DFT results

hybrid DFT (HSE06) predicts that AgInSnSe4 in I-4, #82 has a highest Γ-point phonon frequency without LO–TO splitting (HSE06) of 238 cm^-1, an integrated molar absorption coefficient of the strongest IR line at the HSE06 level of 311 km/mol per formula unit, a HSE06 total integrated infrared absorption intensity per unit volume of 5.00 km/mol per Å³, a relative contribution of the most intense peak to the total infrared intensity at the HSE06 level of 31 % and a HSE06 frequency of the most intense IR mode of 207 cm^-1.
hybrid DFT (HSE06) gives LuMoO4 in C2/c (temperature: 300) (remark: without scattering by spins) a κ_ph at 300 K along the most thermally conductive direction, from the BTE at the HSE06 level of 6.07 W/m-K, an isotropic average of κ_l at 300 K in the absence of isotopic disorder (HSE06 Boltzmann transport calculation) of 5.40 W/m-K, a κ_L along a at 300 K (HSE06, BTE) of 6.05 W/m-K, a HSE06-BTE κ_l ∥ b at 300 K of 4.37 W/m-K and a lattice thermal conductivity along the c axis at 300 K (BTE, HSE06) of 5.94 W/m-K.